Computed values

orthorhombic Ba2Mg2AlGa5 in No. 21 by HSE06 hybrid DFT → heat of formation -0.41 eV per atom
tetragonal CaHf2Ir2 in No. 139 by r2SCAN meta-GGA → heat of formation -0.83 eV per atom
trigonal SnSSe in No. 156 by HSE06+D3(BJ) (remark: doubtful: it includes the strain energy of another functional's geometry) → heat of formation -0.50 eV per atom
hexagonal SrAu3Zn2 in No. 191 by r²SCAN+rVV10 (remark: doubtful: it includes the strain energy of another functional's geometry) → heat of formation -0.48 eV per atom
tetragonal K2AlH5 in No. 123 by HSE06 hybrid DFT → heat of formation -0.27 eV per atom
Mg2WPt3 in P4/mmm by r²SCAN+D3(BJ) → heat of formation -0.65 eV per atom
rhombohedral TcAgF6 in No. 148 by r2SCAN meta-GGA → heat of formation -1.95 eV per atom
cubic Pt6AuMn in No. 225 by GGA-PBEsol (remark: not the ground state) → heat of formation -0.09 eV per atom